1. bare ($\bar{1}$11) surface of monoclinic HfO$_{2}$, surface Hf atom (bonded to 6 O, and to S of the adsorbate; 1.3 Å below the adsorbate-free surface's top heavy atom) beside reacted EtSH (split into C2H5S (on Hf) and H (on O)), coverage 0.76 per nm²: HSE06 ΔSCF on r²SCAN+rVV10 geometries (remark: its lab check passed, but had no case like this; other products may be lower; less sure for a transition metal in a compound) Hf 4f7/2 binding energy shift relative to the substrate peak -0.18 eV